r²SCAN gives a neutral vacant Ir site (VIr) in Ca₂Ir₃O₈ [R3̄m] (26-atom supercell) a near-Fermi-level density of states (DOS, window half-width ≈ 0.4 eV) of 0.625 states/eV per atom.
TASK gives a Ta-for-Ti substitution (TaTi) in Ti₃Ni₂Au₃ [P6̄2m] (site fraction 1/9) (remark: doubtful: the average over energy may be far from the value at the Fermi level itself, and can even change the other way) a near-Fermi-level density of states (DOS, window half-width ≈ 0.4 eV) of 0.714 states/eV per atom.
HSE06 gives a neutral Ca-on-Ba antisite (CaBa) in BaCaCuBiO₅ [P4mm] (36-atom supercell) a near-Fermi-level density of states (DOS, window half-width ≈ 0.4 eV) of 0.112 states/eV per atom, a total magnetic moment per cell of 3.126 Bohr magnetons and a maximum local spin moment of 0.736 Bohr magnetons.
HSE06 gives Mg substituting for Ca in Ca2PdCuP2 [P-6m2] (1 in 18) a near-Fermi-level density of states (DOS, window half-width ≈ 0.4 eV) of 0.137 states/eV per atom.
PET-OMat-S (machine-learned potential) gives BiAsS3 [Pnma] an enthalpy of formation of -0.21 eV/atom.
r²SCAN gives the HoTiGe(100) surface [P4/nmm] (t_film = 4.0 Å) a workfunction of 3.12 eV.
PBEsol gives Pd substituting for Au in LiAuP2 [Cc] (1 in 10) an energy of substitution of 0.18 eV.
optB86b-vdW predicts that a neutral vacant Y site (VY) in Y₂CoNiB₂N₂ [P4̄m2] (32-atom supercell) has a near-Fermi-level density of states (DOS, window half-width ≈ 0.4 eV) of 0.243 states/eV per atom.
PBEsol predicts that SrMg9Y2 [R-3m] has a near-Fermi-level density of states (DOS, window half-width ≈ 0.4 eV) of 0.854 states/eV per atom.
HISS gives Pd substituting for Ta in Ba2LaTaO6 [R-3] (1 in 4) a calculated largest gap near EF of 2.827 eV, a total magnetic moment per cell of 1 Bohr magnetons and a maximum local spin moment of 0.448 Bohr magnetons.
PBEsol predicts that the YZrBi(100) surface [I4/mmm] (t_film = 8.5 Å) has a workfunction of 3.70 eV.
optPBE-vdW predicts that a neutral W vacancy (4-fold site) in YAgW2O8 [C2/m] (24-atom cell) (remark: doubtful) has a calculated largest gap near EF of 2.510 eV.